First-principles data

* CaZnGa (No. 187): DFT (r2SCAN) plasma frequency 5.48 eV, rms Fermi velocity 7.95 ×10⁵ m/s, resistivity times mean free path 14.1 ×10⁻¹⁶ Ω m², lowest plasma frequency 4.28 eV, highest plasma frequency 7.32 eV, resistivity times mean free path along best axis 8.33 ×10⁻¹⁶ Ω m²